formula	space group	case	method	remark	result
CuAg2Se	C2/m	-	MACE-MPA-0 (machine-learned potential)	without LO-TO splitting	highest phonon wavenumber at q = 0 (without LO–TO splitting) 174 cm⁻¹
orthorhombic Sr₂ZnPSb	Cmc2₁, orthorhombic	at a pressure of 4 GPa	WC	-	computed E_g (direct) 0.167 eV
orthorhombic Gd₂B₃C₂	Cmmm, orthorhombic	-0.75% axial strain in the [001] direction	DFT-r2SCAN	-	electronic density of states near the Fermi level (within about 0.2 eV) 0.262 states/eV per atom; spin polarization ratio near the Fermi energy 6.15 %; largest on-site spin moment 6.832 Bohr magnetons
trigonal Mn₂Rh₃As	P3̄m1, trigonal	-	PBEsol+SOC	-	magnetic moment per atom 1.6 μB/atom